* HfN(100) (Fm-3m)/Th2N2Te(101) (I4/mmm) junction: r2SCAN+rVV10 smallest cross-interface atomic separation 2.10 Å, interface dipole potential 0.72 eV
* Pt(001)/La2SiO5(−101) (X1 oxyorthosilicate type): r2SCAN+rVV10 (remark: this method failed a lab check: a work of adhesion's change between two substrates) ideal work of separation (W_sep) 1.21 J/m^2, work of adhesion (limited to the metal's work of cohesion) 1.21 J/m^2, θc 121 °